Calculations on 4H-ZnS with r2SCAN shifted to the HSE06 gap yield a static refractive index n(0) of 2.28, a clamped-ion dielectric permittivity ε(∞) of 5.20, a RI at 589 nm of 2.37, a Δn(λ → ∞) of 0.009, a birefringence (λ = 589 nm) of 0.010 and an Abbe number of 20. In the lab, ZnS (phase not stated) shows a refractive index of 2.36 (Ag-activated scintillator) and an electronic permittivity of 5.2. In the lab, ZnS (wurtzite, P63mc) shows a size of the birefringence of 0.02.

Calculations on Ba₄PbSe₅ [I4] with r2SCAN+rVV10 shifted to the HSE06 gap yield a static refractive index n(0) of 2.38, a clamped-ion dielectric permittivity ε(∞) of 5.67, a RI at 589 nm of 2.56, a Δn(λ → ∞) of 0.015, a birefringence (λ = 589 nm) of 0.053 and an Abbe number of 9.3.

Calculations on Cs₃PmSb₂O₆ [P3̄m1] with r2SCAN shifted to the HSE06 gap yield a static refractive index n(0) of 1.88, a clamped-ion dielectric permittivity ε(∞) of 3.55, a RI at 589 nm of 1.94, a Δn(λ → ∞) of 0.070, a birefringence (λ = 589 nm) of 0.084 and an Abbe number of 22.

With r2SCAN shifted to the HSE06 gap, we obtain for Li₄Sc₃PuS₈ [R3̄m] a static refractive index n(0) of 2.48, a clamped-ion dielectric permittivity ε(∞) of 6.17, a RI at 589 nm of 2.82, a Δn(λ → ∞) of 0.249, a birefringence (λ = 589 nm) of 0.752 and an energy at which direct absorption first reaches 1 per micrometre of 1.82 eV.

Calculations on Rb2Pb2Ti2O7 [P-3m1] with r2SCAN shifted to the HSE06 gap + spin-orbit coupling yield a static refractive index n(0) of 1.93, a clamped-ion dielectric permittivity ε(∞) of 3.71, a RI at 589 nm of 1.99, a Δn(λ → ∞) of 0.093, a birefringence (λ = 589 nm) of 0.113 and an Abbe number of 21.

Calculations on Na₂CuVF₇ [Pnma] with r2SCAN+U shifted to the HSE06 gap yield a static refractive index n(0) of 1.50, a clamped-ion dielectric permittivity ε(∞) of 2.26, a RI at 589 nm of 1.54, a Δn(λ → ∞) of 0.059, a birefringence (λ = 589 nm) of 0.076 and an Abbe number of 14.

Calculations on Y₂Te₃ [Fddd] with r2SCAN shifted to the HSE06 gap + spin-orbit coupling yield a static refractive index n(0) of 2.88, a clamped-ion dielectric permittivity ε(∞) of 8.30, a RI at 589 nm of 3.83, a Δn(λ → ∞) of 0.009, a birefringence (λ = 589 nm) of 0.021 and an energy at which direct absorption first reaches 1 per micrometre of 1.91 eV.

Calculations on Bi2CuPaS6 [R3] with r2SCAN shifted to the HSE06 gap + spin-orbit coupling yield a static refractive index n(0) of 3.12, a clamped-ion dielectric permittivity ε(∞) of 9.72, a RI at 589 nm of 3.83, a Δn(λ → ∞) of 0.211, a birefringence (λ = 589 nm) of 0.252 and an energy at which direct absorption first reaches 1 per micrometre of 1.81 eV.

With r2SCAN+rVV10 shifted to the HSE06 gap, we obtain for SrB₂H₆ [R3m] a static refractive index n(0) of 1.74, a clamped-ion dielectric permittivity ε(∞) of 3.03, a RI at 589 nm of 1.77, a Δn(λ → ∞) of 0.066, a birefringence (λ = 589 nm) of 0.069 and an Abbe number of 37.

Calculations on V4Si4O13 [P-1] with r2SCAN+U shifted to the HSE06 gap yield a static refractive index n(0) of 2.09, a clamped-ion dielectric permittivity ε(∞) of 4.37, a RI at 589 nm of 1.70, a Δn(λ → ∞) of 0.443, a birefringence (λ = 589 nm) of 0.821 and an energy at which direct absorption first reaches 1 per micrometre of 1.15 eV.

With r2SCAN shifted to the HSE06 gap, we obtain for Fr2CuF6 [I4/mmm] a static refractive index n(0) of 1.65, a clamped-ion dielectric permittivity ε(∞) of 2.73, a RI at 589 nm of 1.80, a Δn(λ → ∞) of 0.016, a birefringence (λ = 589 nm) of 0.062 and an energy at which direct absorption first reaches 1 per micrometre of 2.10 eV.

Calculations on C₅H₁₀N₃O₄P [P1̄] with r2SCAN+rVV10 shifted to the HSE06 gap yield a static refractive index n(0) of 1.67, a clamped-ion dielectric permittivity ε(∞) of 2.80, a RI at 589 nm of 1.71, a Δn(λ → ∞) of 0.272, a birefringence (λ = 589 nm) of 0.300 and an Abbe number of 29.

Calculations on C4H8F4O2Te [C2/c] with r2SCAN+rVV10 shifted to the HSE06 gap yield a static refractive index n(0) of 1.62, a clamped-ion dielectric permittivity ε(∞) of 2.63, a RI at 589 nm of 1.64, a Δn(λ → ∞) of 0.057, a birefringence (λ = 589 nm) of 0.066 and an Abbe number of 47.

With r2SCAN+U shifted to the HSE06 gap, we obtain for Co2P2O7 [P21/c] a static refractive index n(0) of 1.73, a clamped-ion dielectric permittivity ε(∞) of 2.99, a RI at 589 nm of 1.75, a Δn(λ → ∞) of 0.027, a birefringence (λ = 589 nm) of 0.030 and an Abbe number of 59.

With r2SCAN+rVV10 shifted to the HSE06 gap, we obtain for CsHg₂AlS₄ [I222] a static refractive index n(0) of 2.20, a clamped-ion dielectric permittivity ε(∞) of 4.82, a RI at 589 nm of 2.30, a Δn(λ → ∞) of 0.310, a birefringence (λ = 589 nm) of 0.360 and an Abbe number of 16.

With r2SCAN shifted to the HSE06 gap, we obtain for K₃LaBi₂O₆ [P3̄m1] a static refractive index n(0) of 1.90, a clamped-ion dielectric permittivity ε(∞) of 3.62, a RI at 589 nm of 1.96, a Δn(λ → ∞) of 0.054, a birefringence (λ = 589 nm) of 0.068 and an Abbe number of 21.